Simulation summary

Task: estimate the r2SCAN meta-GGA result for La2Mg2Sn3 (space group C2/m).
Answer: ΔEf -0.64 eV/atom

Q: What does r²SCAN+rVV10 give for monoclinic lanthanum bismuth telluride (La6BiTe5) (space group #12)?
A: The ΔEf is -1.76 eV/atom.

Q: What does r2SCAN meta-GGA give for tetragonal Ru2Sn3?
A: The ΔEf is -0.15 eV/atom.

Task: estimate the r2SCAN meta-GGA result for monoclinic Cu-Au-Ga compound Cu3Au8Ga2 (space group #10).
Answer: ΔEf -0.04 eV/atom

Task: estimate the r²SCAN+rVV10 result for Na2SrThSe4 (space group P2/m).
Answer: ΔEf -1.89 eV/atom

Task: estimate the r²SCAN+rVV10 result for triclinic C28H34CdN6O10 (space group #2).
Answer: ΔEf -0.36 eV/atom

Q: What does r²SCAN+rVV10 give for YbRe2O8 (space group P-3m1)?
A: The ΔEf is -2.18 eV/atom.

Q: What does r2SCAN meta-GGA give for tetragonal Ce-Cd compound CeCd (space group #123)?
A: The ΔEf is -0.26 eV/atom.

Task: estimate the r²SCAN+rVV10 result for rhombohedral ZrHSeI (space group #160).
Answer: ΔEf -1.14 eV/atom

Task: estimate the r2SCAN meta-GGA result for orthorhombic Ag-Au-Al compound AgAu4Al (space group #65).
Answer: ΔEf -0.17 eV/atom

Task: estimate the r2SCAN meta-GGA result for tetragonal Zr-Ta-Rh compound ZrTa2Rh (space group #99).
Answer: ΔEf -0.33 eV/atom

Task: estimate the r²SCAN+U+rVV10 result for trigonal cesium nickel iridium bromide (CsNiIrBr6) (space group #149).
Answer: ΔEf -0.81 eV/atom

Q: What does r2SCAN meta-GGA give for tetragonal Sr-Pt-Cu-Zn compound Sr2Pt3CuZn4 (space group #115)?
A: The ΔEf is -0.62 eV/atom.

Task: estimate the r2SCAN meta-GGA result for tetragonal Ca-Mg-Cu compound CaMg2Cu4 (space group #140).
Answer: ΔEf -0.07 eV/atom

Q: What does r2SCAN meta-GGA give for monoclinic Sc-Zr compound ScZr2 (space group #12)?
A: The ΔEf is 0.00 eV/atom.

Q: What does r²SCAN+rVV10 give for triclinic C14H14O2S2 (space group #2)?
A: The ΔEf is -0.13 eV/atom.

Task: estimate the r²SCAN+rVV10 result for orthorhombic lithium indium iodide (LiInI2) (space group #62).
Answer: ΔEf -0.90 eV/atom

Task: estimate the r²SCAN+U result for tetragonal ordered Cs2.75Li0.25MnO4 (space group #121).
Answer: ΔEf -1.81 eV/atom

Task: estimate the r²SCAN+rVV10 result for KLi2LaSb2 (space group P-3m1).
Answer: ΔEf -0.98 eV/atom

Q: What does r2SCAN meta-GGA give for tetragonal potassium barium protactinium oxide (KBaPaO4) (space group #107)?
A: The ΔEf is -3.24 eV/atom.

Task: estimate the r²SCAN+rVV10 result for 2H-chromium disulfide.
Answer: ΔEf -0.70 eV/atom

Task: estimate the r2SCAN meta-GGA result for tetragonal CuInTeO6 (space group #102).
Answer: ΔEf -1.13 eV/atom

Q: What does r²SCAN+U give for monoclinic strontium copper ruthenium oxide (SrCuRuO5) (space group #15)?
A: The ΔEf is -1.54 eV/atom.

Task: estimate the r²SCAN+rVV10 result for monoclinic cesium lutetium copper telluride (CsLu3Cu2Te6) (space group #12).
Answer: ΔEf -1.20 eV/atom